crystal & case & method & P 3p weight in the excess-electron MO of the relaxed anion [%] & W 5d weight in the excess-electron MO of the relaxed anion [%] & W 6s weight in the excess-electron MO of the relaxed anion [%] & F 2p weight in the excess-electron MO of the relaxed anion [%] & P 3s weight in the excess-electron MO of the relaxed anion [%] & share of the attached electron's orbital in the relaxed anion not accounted for by the isolated atoms' occupied shells [%] \\
\hline
gaseous W(PF3)4 & name: tetrakis(trifluorophosphine)tungsten & ωB97M-V//ωB97X-D3(BJ) & 30 & 24 & 20 & 6 & 6 & 13 \\